Computed values

When the recoil ejection of SiH from the surface of Si(111), with one H on each top Si atom (kick 25° from the outward normal at a random open azimuth to the group SiH as a whole, which has 3 Si-Si bonds to the surface and whose Si lies 1.50 Å below the highest atom, 1.15 nm² cell at 0 K) is calculated with r²SCAN molecular dynamics (remark: not checked against measurements), the estimated asymptotic outward kinetic energy of SiH for an initial recoil energy of 10.03 eV is 0.26 eV and the estimated asymptotic outward kinetic energy of SiH for an initial recoil energy of 11.07 eV is 1.47 eV.